Calculated properties

(101) surface of α-cristobalite SiO2 with 4.9 F/nm², ligand transfer F* + AlF(CH3)2 → CH3* + AlF2(CH3), which hands CH3 to a top Si atom (originally bonded to 3 O and 1 F), cell area 1.63 nm²; ωB97M-V//r2SCAN+rVV10 with a CCSD(T) cluster correction (remark: r2SCAN+rVV10 missed its lab check on barriers; a higher saddle may lie on the way); activation barrier (from the adsorbed state) 0.97 eV; transition-state energy (relative to the separated reactants) 0.40 eV; reverse barrier (from an intermediate) 1.72 eV; overall barrier (largest rise from any state to a later one, desorption included) 0.97 eV